DFT results

Formula & Symmetry & Method & Result \\
\hline
Al$_{2}$NiLa$_{6}$ & P-62m & r²SCAN & ħω_p (intraband, unscreened) 2.34 eV; lowest of the three principal unscreened plasma energies 1.89 eV; lowest-energy plasmon 11.45 eV; quasi-static Q$_{LSPR}$ (−ε$_{1}$/ε$_{2}$) at 633 nm 0.63; solar absorptance of an opaque sample 32 %; fraction of daylight transmitted by a 10-nm-thick film 23 % \\
CrW$_{6}$V & Cmmm & r²SCAN & ħω_p (intraband, unscreened) 6.39 eV; lowest of the three principal unscreened plasma energies 6.19 eV; solar absorptance of an opaque sample 37 %; fraction of daylight transmitted by a 10-nm-thick film 17 %; hyperbolic spectral bandwidth Δ(ħω) 0.00 eV; mean imaginary part of the interband dielectric function from 800 to 2500 nm 37 \\